Computed values

- MgCdH2O2F2 (Pm, monoclinic): DFT-PBEsol (remark: without LO-TO splitting) maximum zone-center phonon frequency (no LO-TO splitting) 3392 cm⁻¹
- Pd2Cu2InSn (I4mm): DFT-PBEsol (remark: without LO-TO splitting) maximum zone-center phonon frequency (no LO-TO splitting) 212 cm⁻¹
- MgRhPtAu (Pmmm, orthorhombic): DFT-HSE06 (remark: without LO-TO splitting) maximum zone-center phonon frequency (no LO-TO splitting) 268 cm⁻¹
- KLi2SeCl (I4mm, tetragonal): DFT-PBEsol (remark: without LO-TO splitting) maximum zone-center phonon frequency (no LO-TO splitting) 415 cm⁻¹